DFT results

ScRhAuSn (I-4m2, tetragonal); DFT-r2SCAN; atomic volume: 17.9 Å^3/atom
RuPt4NiAl4 (Amm2, orthorhombic); DFT-HSE06; magnetization M: 0.07 μ_B/atom
IrPtAg3Al5 (P4mm, tetragonal); DFT-r2SCAN; theoretical density: 9.090 g/cc; average distance from each atom to its closest neighbor: 2.730 Å; a: 2.885 Å; unit cell dimension c: 18.56 Å; ⟨d⟩ from the Ag site to its 14 NNs: 3.003 Å
NpCuPO (P4/nmm, tetragonal), +1.6% uniaxial strain along [001]; PET-OMat-S (machine-learned potential); E_strain: 1.348 meV atom⁻¹; σ (uniaxial, tension positive): 1.975 GPa